Calculated properties

| compound | symmetry | functional | result |
|---|---|---|---|
| Y₄ScIn₅ | P4/mmm, #123 | DFT (r2SCAN) | stiffness coefficient c11 74.7 GPa; stiffness coefficient c12 56.5 GPa; stiffness coefficient c13 58.7 GPa; stiffness coefficient c33 72.0 GPa; stiffness coefficient c44 49.8 GPa; stiffness coefficient c66 51.4 GPa |
| SrPt₃Ge | I4mm, #107 | DFT (r2SCAN) | stiffness coefficient c11 182 GPa; stiffness coefficient c12 91.3 GPa; stiffness coefficient c13 114 GPa; stiffness coefficient c33 225 GPa; stiffness coefficient c44 50.3 GPa; stiffness coefficient c66 41.5 GPa |
| HfAu₂Zn₈ | Immm, #71 | DFT (r2SCAN) | stiffness coefficient c11 179 GPa; stiffness coefficient c12 45.7 GPa; stiffness coefficient c13 86.1 GPa; stiffness coefficient c22 140 GPa; stiffness coefficient c23 70.8 GPa; stiffness coefficient c33 144 GPa |
| Ca₃Sn₂S₇ | P6₃, #173 | r2SCAN+rVV10 | stiffness coefficient c11 64.3 GPa; stiffness coefficient c12 33.0 GPa; stiffness coefficient c13 30.7 GPa; stiffness coefficient c33 112 GPa; stiffness coefficient c44 21.3 GPa |
| Li3CrF6 | Pna21 | r2SCAN+U | stiffness coefficient c11 87.3 GPa; stiffness coefficient c12 42.1 GPa; stiffness coefficient c13 34.1 GPa; stiffness coefficient c22 115 GPa; stiffness coefficient c23 44.0 GPa; stiffness coefficient c33 133 GPa |
| Gd2S3-type scandium oxide | Pnma, #62 | DFT (r2SCAN) | stiffness coefficient c11 312 GPa; stiffness coefficient c12 108 GPa; stiffness coefficient c13 165 GPa; stiffness coefficient c22 436 GPa; stiffness coefficient c23 92.3 GPa; stiffness coefficient c33 211 GPa |
| gold(II) sulfate | P1̄, #2 | r2SCAN+rVV10 | stiffness coefficient c45 -5.9 GPa; stiffness coefficient c46 4.4 GPa; stiffness coefficient c56 8.5 GPa |
| PtTi₄S₈ | C2/m, #12 | DFT (r2SCAN) | stiffness coefficient c11 110 GPa; stiffness coefficient c12 40.9 GPa; stiffness coefficient c13 37.6 GPa; stiffness coefficient c22 159 GPa; stiffness coefficient c23 46.1 GPa; stiffness coefficient c33 161 GPa |
| Zr₂Te | C2/m, #12 | DFT (r2SCAN) | stiffness coefficient c44 70.3 GPa; stiffness coefficient c55 45.1 GPa; stiffness coefficient c66 10.0 GPa; stiffness coefficient c15 -10.0 GPa; stiffness coefficient c25 -6.5 GPa; stiffness coefficient c35 10.2 GPa |
| Ba₂Sc₂O₅ | Pnma, #62 | DFT (r2SCAN) | stiffness coefficient c11 183 GPa; stiffness coefficient c12 79.3 GPa; stiffness coefficient c13 56.5 GPa; stiffness coefficient c22 158 GPa; stiffness coefficient c23 89.7 GPa; stiffness coefficient c33 177 GPa |
| Rb3PuO4(OH)2·H2O | P21/c | DFT (r2SCAN) | stiffness coefficient c46 -0.3 GPa |
| C₂H₈N₄O₄Se | P1̄, #2 | r2SCAN+rVV10 | stiffness coefficient c24 -0.7 GPa; stiffness coefficient c25 -2.9 GPa; stiffness coefficient c26 0.7 GPa; stiffness coefficient c34 -11.2 GPa; stiffness coefficient c35 -8.8 GPa; stiffness coefficient c36 5.0 GPa |
| Nb₄CAs₂ | Pbam, #55 | DFT (r2SCAN) | stiffness coefficient c11 327 GPa; stiffness coefficient c12 188 GPa; stiffness coefficient c13 134 GPa; stiffness coefficient c22 258 GPa; stiffness coefficient c23 93.9 GPa; stiffness coefficient c33 274 GPa |
| YMg₃Zn | P2₁/m, #11 | DFT (r2SCAN) | stiffness coefficient c46 -3.8 GPa |
| FrKN₄ | I4₁/amd, #141 | DFT (r2SCAN) | stiffness coefficient c11 60.6 GPa; stiffness coefficient c12 1.1 GPa; stiffness coefficient c13 4.1 GPa; stiffness coefficient c33 40.5 GPa; stiffness coefficient c44 1.3 GPa; stiffness coefficient c66 3.8 GPa |
| YAg₂Zn₄ | I4/mmm, #139 | DFT (r2SCAN) | stiffness coefficient c11 160 GPa; stiffness coefficient c12 64.6 GPa; stiffness coefficient c13 52.5 GPa; stiffness coefficient c33 189 GPa; stiffness coefficient c44 7.3 GPa; stiffness coefficient c66 38.9 GPa |
| Mg₂Ni₃Ge | P6₃/mmc, #194 | DFT (r2SCAN) | stiffness coefficient c11 243 GPa; stiffness coefficient c12 72.2 GPa; stiffness coefficient c13 70.7 GPa; stiffness coefficient c33 273 GPa; stiffness coefficient c44 57.3 GPa |
| Sr₇Re₄O₁₉ | C2/m, #12 | DFT (r2SCAN) | stiffness coefficient c11 190 GPa; stiffness coefficient c12 68.9 GPa; stiffness coefficient c13 71.5 GPa; stiffness coefficient c22 212 GPa; stiffness coefficient c23 74.0 GPa; stiffness coefficient c33 220 GPa |
| C₁₂H₁₈N₄O₆U | P1̄, #2 | r2SCAN+rVV10 | stiffness coefficient c11 28.4 GPa; stiffness coefficient c12 7.4 GPa; stiffness coefficient c13 15.1 GPa; stiffness coefficient c22 23.5 GPa; stiffness coefficient c23 7.8 GPa; stiffness coefficient c33 31.8 GPa |
| CaLaCuGe₃ | Fmmm, #69 | DFT (r2SCAN) | stiffness coefficient c44 37.5 GPa; stiffness coefficient c55 52.1 GPa; stiffness coefficient c66 48.7 GPa |
| Mn₂FeInN | P4/mmm, #123 | DFT (r2SCAN) | stiffness coefficient c11 193 GPa; stiffness coefficient c12 66.1 GPa; stiffness coefficient c13 91.7 GPa; stiffness coefficient c33 208 GPa; stiffness coefficient c44 84.5 GPa; stiffness coefficient c66 72.7 GPa |
| ScZrSe3 | P-6c2 | DFT (r2SCAN) | stiffness coefficient c11 78.2 GPa; stiffness coefficient c12 24.9 GPa; stiffness coefficient c13 20.8 GPa; stiffness coefficient c33 138 GPa; stiffness coefficient c44 41.9 GPa |
| Ba2La4As3N2 | I4/mmm | r2SCAN+rVV10 | stiffness coefficient c11 112 GPa; stiffness coefficient c12 59.1 GPa; stiffness coefficient c13 27.9 GPa; stiffness coefficient c33 96.4 GPa; stiffness coefficient c44 19.7 GPa; stiffness coefficient c66 48.0 GPa |
| Ti₃MoIr | Cmcm, #63 | DFT (r2SCAN) | stiffness coefficient c11 299 GPa; stiffness coefficient c12 112 GPa; stiffness coefficient c13 156 GPa; stiffness coefficient c22 269 GPa; stiffness coefficient c23 111 GPa; stiffness coefficient c33 299 GPa |